First-principles data

[r²SCAN] cubic titanium nitride (TiN) (Fm-3m), isolated 1.06 nm thick (100) slab, 5 atomic layers, with 5.6 Cl atoms/nm² adsorbed in an ordered layer on the top face, 300 K, current along [011] (remark: not checked against measurements): Sharvin conductance per unit width with EF shifted by -0.2 eV = 13.1 G₀/nm, Sharvin conductance per unit width with EF shifted by -0.1 eV = 13.9 G₀/nm, Sharvin conductance per unit width with EF shifted by +0.1 eV = 16.1 G₀/nm, Sharvin conductance per unit width with EF shifted by +0.2 eV = 16.5 G₀/nm
[r²SCAN] orthorhombic titanium disilicide (TiSi2) (Fddd), isolated 0.87 nm thick (111) slab, with a the shortest axis and c the longest, 14 atomic layers, both faces Si-terminated and cut 0.28 Å above the next Si layer, with 4.4 F atoms/nm² adsorbed in an ordered layer on the top face, 300 K, current along [1-10] (remark: not checked against measurements): width-normalized ballistic conductance = 4.03 G₀/nm, area-normalized ballistic conductance = 0.359 ×10¹⁵ S/m², ballistic conductance per unit area normalised by its bulk value = 0.578, σ/σ_bulk in the constant relaxation time approximation with τ = τ_bulk = 0.309
[r²SCAN] orthorhombic Cu3Al (Pmmn), isolated 0.89 nm thick (001) slab, with the a axis shorter than b, 8 atomic layers, both faces Al/Cu-terminated and cut 0.77 Å above the next Cu layer, 300 K, current along [100] (remark: not checked against measurements): width-normalized ballistic conductance = 9.06 G₀/nm, area-normalized ballistic conductance = 0.785 ×10¹⁵ S/m², ballistic conductance per unit area normalised by its bulk value = 0.747, σ/σ_bulk in the constant relaxation time approximation with τ = τ_bulk = 0.717
[RPBE on rescaled r2SCAN geometries] cubic iridium (Ir) (Fm-3m), isolated 3.11 nm thick (111) slab, 14 atomic layers, with 7.8 N atoms/nm² adsorbed in an ordered layer on the top face, 300 K, current along [1-21] (remark: not checked against measurements): width-normalized ballistic conductance = 59.9 G₀/nm, area-normalized ballistic conductance = 1.48 ×10¹⁵ S/m², ballistic conductance per unit area normalised by its bulk value = 0.747, σ/σ_bulk in the constant relaxation time approximation with τ = τ_bulk = 0.574, ballistic conductance normalized to the clean-film value in the same crystallographic direction = 0.890
[PBEsol + non-self-consistent spin-orbit coupling on rescaled r2SCAN geometries] cubic PtAl (P2_13), isolated 1.22 nm thick (100) slab, 10 atomic layers, both faces Al/Pt-terminated and cut 0.92 Å above the next Al/Pt layer, with 4.2 Cl atoms/nm² adsorbed in an ordered layer on the top face, 300 K, current along the less conductive in-plane <100> axis (remark: not checked against measurements): Sharvin conductance per unit width with EF shifted by -0.2 eV = 4.60 G₀/nm, Sharvin conductance per unit width with EF shifted by -0.1 eV = 3.41 G₀/nm, Sharvin conductance per unit width with EF shifted by +0.1 eV = 4.07 G₀/nm, Sharvin conductance per unit width with EF shifted by +0.2 eV = 4.05 G₀/nm
[PBEsol + non-self-consistent spin-orbit coupling on rescaled r2SCAN geometries] hexagonal tantalum disilicide (TaSi2) (P6_222), isolated 2.4 nm thick (0001) slab, 11 atomic layers, 300 K, current along [11-20] (remark: not checked against measurements): Sharvin conductance per unit width with EF shifted by -0.2 eV = 11.8 G₀/nm, Sharvin conductance per unit width with EF shifted by -0.1 eV = 12.6 G₀/nm, Sharvin conductance per unit width with EF shifted by +0.1 eV = 12.1 G₀/nm, Sharvin conductance per unit width with EF shifted by +0.2 eV = 11.3 G₀/nm
[PBEsol on rescaled r2SCAN geometries] WC (P-6m2), free-standing 1.28 nm thick (0001) film, 9 atomic layers, both faces W-terminated, with 6.8 O atoms/nm² adsorbed in an ordered layer on the top face, 300 K, current along [11-20] (remark: not checked against measurements): Sharvin conductance per unit width with EF shifted by -0.2 eV = 6.42 G₀/nm, Sharvin conductance per unit width with EF shifted by -0.1 eV = 6.57 G₀/nm, Sharvin conductance per unit width with EF shifted by +0.1 eV = 5.66 G₀/nm, Sharvin conductance per unit width with EF shifted by +0.2 eV = 5.80 G₀/nm
[PBEsol + non-self-consistent spin-orbit coupling on rescaled r2SCAN geometries] hexagonal osmium (Os) (P6_3/mmc), isolated 1.08 nm thick (0001) slab, 5 atomic layers, with 7.7 O atoms/nm² adsorbed in an ordered layer on the top face, 300 K, current along [1-100] (remark: not checked against measurements): Sharvin conductance per unit width with EF shifted by -0.2 eV = 15.3 G₀/nm, Sharvin conductance per unit width with EF shifted by -0.1 eV = 16.1 G₀/nm, Sharvin conductance per unit width with EF shifted by +0.1 eV = 16.2 G₀/nm, Sharvin conductance per unit width with EF shifted by +0.2 eV = 16.6 G₀/nm